The initial uptake of MoO2Cl2 with no inhibitor on bare Mo(110) versus 4H-SiC(0001), with one OH on each top Si atom (10 Pa precursor partial pressure) was studied in transition-state theory on optB88-vdW//r2SCAN+rVV10 (no better than guessing on published processes) (remark: r2SCAN+rVV10 missed its lab check on sticking probabilities; first steps on ideal surfaces, not a film's selectivity; this approach missed its lab check on selectivity; uptake on Mo(110) may be too high; uptake on hydroxylated SiC is rough), where its log₁₀ of the uptake selectivity ratio, Mo(110) over hydroxylated SiC, at 250 °C equals 8.5, its log₁₀ of the uptake selectivity ratio, Mo(110) over hydroxylated SiC, at 400 °C equals 7.9 and its log₁₀ of the uptake selectivity ratio, Mo(110) over hydroxylated SiC, at 550 °C equals 7.5.